First-principles data

When a neutral Te vacancy in Na2SiTeO6 (R3) (40-atom cell) is calculated with DFT-PBEsol (remark: doubtful: two programs disagree under PBEsol), the total spin moment m_s of the cell is 6 μ_B.
We ran DFT-PBEsol on Lu substituting for Hf (site 2 of 2) in Sr3CaHf4O12 (Pm) (1 in 8) (remark: doubtful: the moment doesn't fit the electron count, so bands are partly filled on this k-mesh) and found that its total spin moment m_s of the cell is 0.738 μ_B and its maximum site-projected spin moment is 0.098 μ_B.
When the Sn_Ga defect (site 2 of 6) in Ga₆P₅Sb (P3m1, trigonal) (1 out of 24) is calculated with DFT-PBEsol (remark: doubtful), the total spin moment m_s of the cell is 0.489 μ_B and the maximum site-projected spin moment is 0.033 μ_B.
When Ge substituting for As in RbK2Cu3As2 (R-3m) (1 in 8) is calculated with revM11, the total spin moment m_s of the cell is 1 μ_B and the maximum site-projected spin moment is 0.251 μ_B.
We ran DFT (LDA) on Ir substituting for Co in VCo2Ga (Fm-3m) (25% Ir) (remark: doubtful: the smearing may have much effect on the result) and found that its total spin moment m_s of the cell is 3.516 μ_B and its maximum site-projected spin moment is 1.031 μ_B.
We ran r²SCAN+D3(BJ)-ATM on the Cl_O defect (3-fold site) in orthorhombic copper germanate (1 out of 24) (remark: not the ground state) and found that its total spin moment m_s of the cell is 7 μ_B and its maximum site-projected spin moment is 0.699 μ_B.
When the Mg_Li defect in lithium peroxide (C2/m, monoclinic) (6.25% Mg substitution) is calculated with DFT (r2SCAN), the total spin moment m_s of the cell is 1 μ_B and the maximum site-projected spin moment is 0.466 μ_B.
We ran N12 on the Zr_Cu defect in CuBS₂ (I4̄2d, tetragonal) (1 out of 10) (remark: doubtful: the moment doesn't fit the electron count, so bands are partly filled on this k-mesh) and found that its total spin moment m_s of the cell is 1.37 μ_B and its maximum site-projected spin moment is 0.660 μ_B.
When the Re_Zn defect in IGZO (R3m, rhombohedral) (1 out of 4) is calculated with PBEsol+SOC (remark: doubtful), the total spin moment m_s of the cell is 0.070 μ_B and the maximum site-projected spin moment is 0.037 μ_B.
We ran rMS-RPBEl on the Heᵢ⁰ defect in K₂FeO₆I (Fm3̄m, cubic) (40-atom host supercell) (remark: not the ground state) and found that its total spin moment m_s of the cell is 20 μ_B and its maximum site-projected spin moment is 4.046 μ_B.
We ran HSE06+D3(BJ) on the Sc_Ti defect in TiSn₃S₂Se₆ (P3m1, trigonal) (1 out of 4) (remark: doubtful) and found that its total spin moment m_s of the cell is 0.000 μ_B and its maximum site-projected spin moment is 0.000 μ_B.
When the V_Al⁰ defect (site 4 of 4) in ordered Sc₀.₅Al₀.₅N (Pm, monoclinic) (32-atom host supercell) is calculated with DFT (r2SCAN), the total spin moment m_s of the cell is 3 μ_B and the maximum site-projected spin moment is 0.593 μ_B.
We ran DFT (r2SCAN) on the V_Zr⁰ defect in K₂Ag₂ZrS₄ (C2, monoclinic) (36-atom host supercell) (remark: doubtful: the moment doesn't fit the electron count, so bands are partly filled on this k-mesh) and found that its total spin moment m_s of the cell is 3.494 μ_B and its maximum site-projected spin moment is 0.394 μ_B.
We ran MS0 on the V_Ba⁰ defect in BaInTaO₅ (C2/c, monoclinic) (32-atom host supercell) and found that its total spin moment m_s of the cell is 2 μ_B and its maximum site-projected spin moment is 0.511 μ_B.
When the P_Hg⁰ defect in AgHgPS₄ (Pc, monoclinic) (28-atom host supercell) is calculated with TASK, the total spin moment m_s of the cell is 0.994 μ_B and the maximum site-projected spin moment is 0.276 μ_B.
We ran DFT-PBEsol on the Sn_V defect in BaMgAg₂V₂O₈ (P3̄, trigonal) (1 out of 6) and found that its total spin moment m_s of the cell is 1 μ_B and its maximum site-projected spin moment is 0.215 μ_B.
We ran r²SCAN+D3(BJ)-ATM on the Y_Ta defect in tantala (Cmmm, orthorhombic) (1 out of 8) and found that its total spin moment m_s of the cell is 2 μ_B and its maximum site-projected spin moment is 0.342 μ_B.
We ran optB86b-vdW+U on the V_O⁰ defect (site 4 of 4) in MgCrP₂O₇ (C2, monoclinic) (33-atom host supercell) and found that its total spin moment m_s of the cell is 12 μ_B and its maximum site-projected spin moment is 3.759 μ_B.
We ran DFT (LDA) on the N_O defect (site 2 of 3) in ZrMoO₅ (C2/c, monoclinic) (5% N substitution) and found that its total spin moment m_s of the cell is 1 μ_B and its maximum site-projected spin moment is 0.692 μ_B.
When the Cd_Na defect in Na₄BeAlSi₄O₁₂Cl (I4̄, tetragonal) (1 out of 8) is calculated with DFT (r2SCAN), the total spin moment m_s of the cell is 1 μ_B and the maximum site-projected spin moment is 0.246 μ_B.
We ran hybrid DFT (HSE06) on an Ag atom occupying a Be lattice site in zincblende BeSe (1 out of 27) (remark: doubtful) and found that its total spin moment m_s of the cell is 1 μ_B.
We ran DFT-PBEsol on the V_Cs⁰ defect in cesium manganese tribromide (P6₃/mmc, hexagonal) (30-atom host supercell) (remark: not the ground state) and found that its total spin moment m_s of the cell is 29 μ_B and its maximum site-projected spin moment is 4.329 μ_B.
When the Sn_Al defect in H₆AlO₄I (C2/c, monoclinic) (1 out of 4) is calculated with DFT-PBEsol, the total spin moment m_s of the cell is 1 μ_B and the maximum site-projected spin moment is 0.228 μ_B.
We ran MS2 on a neutral Sc vacancy (site 1 of 2) in Sc2S3 (C2/c) (30-atom cell) and found that its total spin moment m_s of the cell is 2.938 μ_B and its maximum site-projected spin moment is 0.322 μ_B.